First-principles data

BiTe in #225 was studied in r2SCAN, where its mean density of states in a window of roughly ±0.2 eV centred on EF equals 0.779 states/eV per atom and its average electron speed at the Fermi level equals 12.13 10⁵ m/s.
RuPt in #51 (on the lattice of RuRh) was studied in BEEF-vdW, where its mean density of states in a window of roughly ±0.2 eV centred on EF equals 1.543 states/eV per atom and its average electron speed at the Fermi level equals 3.041 10⁵ m/s.
TiV2Mo in #225 (on the lattice of TiNb2Mo) was studied in LDA+SOC, where its mean density of states in a window of roughly ±0.2 eV centred on EF equals 2.133 states/eV per atom and its largest local magnetic moment (spin contribution) equals 0.001 μ_B.
Within PBEsol, ZrMo2C in Cmmm is found to have a mean density of states in a window of roughly ±0.2 eV centred on EF of 0.846 states/eV per atom, an average electron speed at the Fermi level of 3.388 10⁵ m/s, a free-carrier plasma energy averaged over all directions of 4.905 eV and an orientation-averaged ρλ product of 8.809 10⁻¹⁶ Ω m².
Within BEEF-vdW, AgTaS3 in #63 is found to have a mean density of states in a window of roughly ±0.2 eV centred on EF of 0.027 states/eV per atom.
ordered Zr0.5Ti0.5Te2 in #10 (-3% uniaxial strain along [001]) was studied in BEEF-vdW (remark: doubtful), where its mean density of states in a window of roughly ±0.2 eV centred on EF equals 0.380 states/eV per atom.
BaZnGa in #187 was studied in vdW-DF3-opt1, where its mean density of states in a window of roughly ±0.2 eV centred on EF equals 0.933 states/eV per atom and its average electron speed at the Fermi level equals 3.547 10⁵ m/s.
Within PBEsol, V2RhC in #194 is found to have a mean density of states in a window of roughly ±0.2 eV centred on EF of 0.778 states/eV per atom, an isotropic shear modulus μ (Hill approximation) of 116.9 GPa, a Hill-averaged Young's modulus of 305.5 GPa, a second-order elastic constant C11 of 440.8 GPa, a second-order elastic constant C12 of 173.3 GPa and a second-order elastic constant C13 of 163.9 GPa.
HfZrTi2N2 in #6 was studied in optB88-vdW, where its mean density of states in a window of roughly ±0.2 eV centred on EF equals 0.502 states/eV per atom.
Within WC, Si2C in #119 is found to have a mean density of states in a window of roughly ±0.2 eV centred on EF of 0.212 states/eV per atom.
Within TM, HfGe in #63 is found to have a mean density of states in a window of roughly ±0.2 eV centred on EF of 0.312 states/eV per atom.
Ta2RhSi2 in #127 was studied in r2SCAN+D3(BJ)-ATM, where its mean density of states in a window of roughly ±0.2 eV centred on EF equals 0.546 states/eV per atom.
TaCo2Ni in #123 was studied in r2SCAN+rVV10, where its mean density of states in a window of roughly ±0.2 eV centred on EF equals 0.284 states/eV per atom, its average electron speed at the Fermi level equals 3.589 10⁵ m/s, its degree of spin polarisation around EF equals -84.88 % and its largest local magnetic moment (spin contribution) equals 0.605 μ_B.
Within r2SCAN, VZn2Al in #123 is found to have a mean density of states in a window of roughly ±0.2 eV centred on EF of 0.297 states/eV per atom and an average electron speed at the Fermi level of 4.916 10⁵ m/s.
TaIr in #62 was studied in PBEsol+SOC, where its mean density of states in a window of roughly ±0.2 eV centred on EF equals 0.466 states/eV per atom.
SnGe3C2 in P3m1 (at 7.5 GPa) was studied in LDA, where its mean density of states in a window of roughly ±0.2 eV centred on EF equals 0.195 states/eV per atom.
ordered Sn0.5Ge0.5 in #187 was studied in PBEsol, where its mean density of states in a window of roughly ±0.2 eV centred on EF equals 0.053 states/eV per atom.
Nb2Ni3Co in #166 was studied in PBEsol, where its mean density of states in a window of roughly ±0.2 eV centred on EF equals 1.548 states/eV per atom, its isotropic shear modulus μ (Hill approximation) equals 105.7 GPa, its Hill-averaged Young's modulus equals 276.6 GPa, its second-order elastic constant C11 equals 382.4 GPa, its second-order elastic constant C12 equals 186.8 GPa and its second-order elastic constant C13 equals 154.9 GPa.
ordered In0.5Al0.5Te in #166 was studied in TASK, where its mean density of states in a window of roughly ±0.2 eV centred on EF equals 0.142 states/eV per atom.
Pt3Cd in #65 (on the lattice of Pt3In) was studied in r2SCAN, where its mean density of states in a window of roughly ±0.2 eV centred on EF equals 0.728 states/eV per atom, its average electron speed at the Fermi level equals 4.629 10⁵ m/s, its free-carrier plasma energy averaged over all directions equals 6.411 eV and its orientation-averaged ρλ product equals 7.868 10⁻¹⁶ Ω m².
Within HSE06, Ti3WRu4 in P4/mmm is found to have a mean density of states in a window of roughly ±0.2 eV centred on EF of 0.346 states/eV per atom.
Within r2SCAN, CaMg2Cu2 in #139 is found to have a mean density of states in a window of roughly ±0.2 eV centred on EF of 0.449 states/eV per atom.
Within WC, AlB2-type TiB2 in P6/mmm (-0.75% uniaxial strain along [11-20]) is found to have a mean density of states in a window of roughly ±0.2 eV centred on EF of 0.136 states/eV per atom.
Within r2SCAN, Ba2CuO4 in #139 (on the lattice of Ba2AgO4) is found to have a mean density of states in a window of roughly ±0.2 eV centred on EF of 0.685 states/eV per atom.
Within PBEsol, TiCoRuCu in #216 is found to have a mean density of states in a window of roughly ±0.2 eV centred on EF of 1.200 states/eV per atom, an average electron speed at the Fermi level of 2.258 10⁵ m/s, a degree of spin polarisation around EF of -8.33 % and a largest local magnetic moment (spin contribution) of 0.741 μ_B.
B2 NiMn in Pm-3m was studied in HSE12, where its mean density of states in a window of roughly ±0.2 eV centred on EF equals 0.120 states/eV per atom, its degree of spin polarisation around EF equals 100 % and its largest local magnetic moment (spin contribution) equals 4.097 μ_B.
Within PBEsol, Ta2CoAl3 in R-3m is found to have a mean density of states in a window of roughly ±0.2 eV centred on EF of 0.788 states/eV per atom, an isotropic shear modulus μ (Hill approximation) of 118.8 GPa, a Hill-averaged Young's modulus of 293.4 GPa, a second-order elastic constant C11 of 332.1 GPa, a second-order elastic constant C12 of 95.23 GPa and a second-order elastic constant C13 of 113.5 GPa.
Within LDA, Z-phase TaCrN in #129 (-0.75% biaxial strain in the (001) plane) is found to have a mean density of states in a window of roughly ±0.2 eV centred on EF of 0.349 states/eV per atom.
CaCu in #63 (on the lattice of SrCu) was studied in LDA, where its mean density of states in a window of roughly ±0.2 eV centred on EF equals 0.562 states/eV per atom and its average electron speed at the Fermi level equals 5.401 10⁵ m/s.
Within r2SCAN, alpha-VIr in Cmmm (-1.2% uniaxial strain along [010]) is found to have a mean density of states in a window of roughly ±0.2 eV centred on EF of 0.502 states/eV per atom, an average electron speed at the Fermi level of 3.137 10⁵ m/s, an energy relative to the unstrained structure of 2.047 meV per atom and a uniaxial normal stress (compression negative) of -3.786 GPa.
Sc2NO in #166 was studied in BEEF-vdW, where its mean density of states in a window of roughly ±0.2 eV centred on EF equals 0.294 states/eV per atom, its average electron speed at the Fermi level equals 6.103 10⁵ m/s, its free-carrier plasma energy averaged over all directions equals 5.413 eV, its ab-plane unscreened plasma frequency equals 5.733 eV, its intraband plasma frequency ωp (E ∥ c) equals 4.709 eV and its orientation-averaged ρλ product equals 11.28 10⁻¹⁶ Ω m².
Within PBEsol, LaPdP in #194 is found to have a mean density of states in a window of roughly ±0.2 eV centred on EF of 0.350 states/eV per atom.